Simulation summary

According to ωB97M-V//r2SCAN+rVV10, the reaction O-H* + Hf(NMe2)4 → O-Hf(NMe2)3* + HNMe2 (Hf(NMe2)4 = tetrakis(dimethylamido)hafnium) at a full inhibitor layer of dichlorodimethylsilane (bound by SiMe2Cl2 + H* → SiC2H6Cl* + HCl; 2.8 per nm²), less one molecule per cell, on amorphous SiO2 with 4.1 OH per nm² (1.45 nm² cell) (remark: not checked against measurements; one patch of a glass that a learned potential made; the slab has a lower form) has an energy change of reaction from isolated reactants to adsorbed products of -2.13 eV and an E(separated products) − E(separated reactants) of -1.37 eV.

At the rev-vdW-DF2 level, the reaction Ni(Cp)* + H* → Ni* + CpH* on Ni(111) (remark: this method puts whole depositions too far uphill) shows a reaction energy with each species adsorbed separately of 0.79 eV.

According to RPBE//rev-vdW-DF2, the reaction W((CH3)3CN)2(CH3NCH2)(N(CH3)2)* → W((CH3)3CN)2(N(CH3)2)* + CH3NCH2* on W(110) (remark: this method puts whole depositions too far uphill) has a reaction energy with each species adsorbed separately of -1.24 eV.

At the optB88-vdW//rev-vdW-DF2 level, dissociation of adsorbed SiCl3 into SiCl2* and Cl* on Si-terminated CoSi2(111) (remark: not checked against measurements) shows a reaction energy with each species adsorbed separately of 0.15 eV.

At the rev-vdW-DF2 level, the reaction RuCp(CO)2* → Ru(CO)2* + (Cp)* on Ru(10-15) (remark: this method puts whole depositions too far uphill) shows a reaction energy with each species adsorbed separately of -0.28 eV.

According to r2SCAN+rVV10, the reaction Ru(EtCp)2 → C14H17Ru* + H* (by C-H scission; Ru(EtCp)2 = bis(ethylcyclopentadienyl)ruthenium) on amorphous WO3 with 4.1 OH per nm² (a model of tungsten's native oxide) (1.46 nm² cell) (remark: not checked against measurements; one patch of a glass that a learned potential made) has an energy change of reaction from isolated reactants to adsorbed products of 0.35 eV.

At the r2SCAN+rVV10 level, the reaction MoCl5 → MoCl5* (between the inhibitors) at a full inhibitor layer of butanethiol (bound by BuSH → C4H9S* + ½ H2; 6.1 per nm²), less one molecule per cell, on bare Cu(111) (1.48 nm² cell) (remark: not checked against measurements) shows an energy change of reaction from isolated reactants to adsorbed products of -1.97 eV.

At the RPBE//rev-vdW-DF2 level, conversion of surface-bound cyclo[C(CHCH)CHCHCHCH] to cyclo[C(CHC)CHCHCHCH] by O adatoms, with OH* as co-product, on Mo(110) (remark: not checked against measurements) shows a reaction energy with each species adsorbed separately of 0.87 eV.

According to RPBE//rev-vdW-DF2, the dissociation of adsorbed BH3 into adsorbed BH2 and H on Ir(111) (remark: not checked against measurements) has a reaction energy with each species adsorbed separately of 0.03 eV.

At the r2SCAN+rVV10 level, the ligand transfer F* + SiCl2(CH3)2 → Cl* + SiFCl(CH3)2, which hands Cl to a top Ga atom (originally bonded to 5 F) on GaF3(01-12) at its fivefold site (2.01 nm² cell) (remark: not checked against measurements; the ligand ends on another atom) shows an energy of reaction between the separated reactants and the separated products of -0.68 eV and an E_des of the gaseous product of 0.98 eV.

According to r2SCAN+rVV10//rev-vdW-DF2, WBr3(a) → WBr2(a) + Br(a) on the Si-terminated (112) face of the tetragonal polymorph of WSi2 (remark: this method puts whole depositions too far uphill) has a reaction energy with each species adsorbed separately of -0.29 eV.

At the r2SCAN+rVV10 level, the reaction SiHCl3 → SiHCl2* + Cl* on clean germanium (100) surface with p(2×2) ordering of buckled dimers (1.28 nm² periodic slab model) (remark: not checked against measurements) shows an energy change of reaction from isolated reactants to adsorbed products of -1.64 eV.

At the optB88-vdW//r2SCAN+rVV10 level, the reaction [C6H6N]* + HfCp2Cl2 → Cl* + [C6H6N]Hf(C5H5)2Cl (HfCp2Cl2 = dichlorobis(cyclopentadienyl)hafnium) at a full inhibitor layer of aniline (bound by aniline + OH* → C6H6N* + H2O; 4.2 per nm²), less one molecule per cell, on amorphous HfO2 with 6.7 OH per nm² (1.19 nm² cell) (remark: not checked against measurements; one patch of a glass that a learned potential made) shows an energy change of reaction from isolated reactants to adsorbed products of -1.06 eV and an E(separated products) − E(separated reactants) of 0.49 eV.

According to rev-vdW-DF2, the reaction MoF5* + SiCl3* → MoF4* + SiCl3F* on Si-terminated hexagonal MoSi2(10-11) (remark: this method puts whole depositions too far uphill; the surface itself rearranges) has a reaction energy with each species adsorbed separately of -0.34 eV.

According to HSE06-D3(BJ)//r2SCAN+rVV10, the reaction Mo(PhEt)2 → Mo(PhEt)* + PhEt (Mo(PhEt)2 = bis(ethylbenzene)molybdenum) on amorphous Ta2O5 with 4.7 OH per nm² (1.27 nm² cell) (remark: not checked against measurements; one patch of a glass that a learned potential made; the slab has a lower form) has an E(separated products) − E(separated reactants) of 0.08 eV.

At the rev-vdW-DF2 on r2SCAN+rVV10 geometries level, the reaction Si-N + NH3 → Si-NH2 + H-N of one molecule with one Si-N bond in amorphous SiBCN with 8 at.% H (Si28B24N54C8H10 model) (one representative scissile bond of 1.67 Å making angles of 124° and 140° at N, first shells: 3 N and 1 C around the attacked Si, 3 Si around the leaving N) (remark: the same calculation in r2SCAN+rVV10 missed its lab check on reaction energies; the glass is a bond-switching model; other bonds change too; this glass's gap and easiest reactions may be those of defects; the attacked bond doesn't fully break) shows a ΔE_rxn (vs. free molecule + empty glass, negative = favourable) of 2.61 eV.